Q: What does r2SCAN+D3(BJ) give for a freestanding sheet of Po3Bi2 [R-3m] (N = 3 layers)?
A: The ionization potential is 4.81 eV.

Task: estimate the r²SCAN result for the (001) AuRbBr4 surface [P21/c] (film thickness 13.1 Å).
Answer: ionization potential 6.97 eV

Task: estimate the HSE06 result for the (11-20) Zn2HgS2Se surface [P3m1] (film thickness 7.9 Å).
Answer: ionization potential 6.41 eV

Q: What does HSE06 give for the (110) MnInScSe3 surface [Cmcm] (film thickness 3.7 Å) (remark: not the ground state)?
A: The ionization potential is 4.88 eV.

Task: estimate the r²SCAN result for the (110) tetragonal InAgSe2 surface (film thickness 4.3 Å).
Answer: ionization potential 6.13 eV

Task: estimate the HSE06 result for the (10-11) surface of Cs3Bi2Cl9 [P321] (10.8 Å film).
Answer: ionization potential 6.87 eV

Task: estimate the WC result for the (11-20) surface of CsIBr2 [R-3m] (12.8 Å film).
Answer: ionization potential 5.91 eV

Task: estimate the PBEsol result for the (11-20) MoZnN2 surface [P63mc] (film thickness 4.3 Å).
Answer: ionization potential 4.70 eV

Q: What does PBEsol give for the (010) Ca5As4P4 surface [C2/m] (film thickness 12.1 Å)?
A: The ionization potential is 3.73 eV.

Q: What does LDA give for the (010) SrCF surface [C2/m] (film thickness 10.2 Å)?
A: The ionization potential is 4.38 eV.

Q: What does TASK give for the (110) surface of CdSiSb2 [I-42d] (6.7 Å film)?
A: The ionization potential is 4.92 eV.

Task: estimate the r²SCAN result for the (001) WMg3N3 surface [Cmcm] (film thickness 4.4 Å).
Answer: ionization potential 2.93 eV

Q: What does mTASK give for a freestanding sheet of BSe [R-3m] (N = 4 layers)?
A: The ionization potential is 5.01 eV.

Q: What does MVS give for the (100) BiIrS surface [Pca21] (film thickness 9.2 Å)?
A: The ionization potential is 4.75 eV.

Task: estimate the LDA result for a sheet of Sn2HfSiO6 [R3] (4 layers) (remark: doubtful).
Answer: ionization potential 4.66 eV

Task: estimate the r²SCAN result for the (010) Cr2O3 surface [Immm] (film thickness 5.8 Å) (remark: not the ground state).
Answer: ionization potential 4.42 eV

Task: estimate the PBEsol result for the (110) SrGeN2 surface [I-42d] (film thickness 4.0 Å).
Answer: ionization potential 3.86 eV

Task: estimate the r²SCAN result for I-site Br (BrI) (next to 1 Bi, 4 I, 4 O and 4 Y) in a sheet of BiYO2I2 (1 out of 8) (remark: doubtful).
Answer: ionization potential 6.49 eV

Task: estimate the HSE06 result for the (010) surface of Ca2PF [Pmmn] (8.5 Å film).
Answer: ionization potential 2.38 eV

Task: estimate the BEEF-vdW result for the (11-20) SnCd4S3Te2 surface [R3m] (film thickness 4.1 Å).
Answer: ionization potential 5.65 eV

Task: estimate the HISS result for a freestanding sheet of SnHf2S5Se [Cm] (N = 2 layers) (remark: doubtful).
Answer: ionization potential 7.27 eV

Q: What does HISS+SOC give for the (100) MgLiCl2Br surface [P21/m] (film thickness 12.5 Å)?
A: The ionization potential is 8.43 eV.

Q: What does HISS give for a film, in (11-20) orientation, of ZnKP (approximately 10 Å thick, indexed in the ordered unit cell, with Rb on the outermost K sites)?
A: The ionization potential is 3.96 eV.

Q: What does OFR2 give for a film, in (010) orientation, of Ga2PAs (t_film ≈ 14 Å, surface ∥ parent {11-20}_hex, Sb replacing the outermost As)?
A: The ionization potential is 4.78 eV.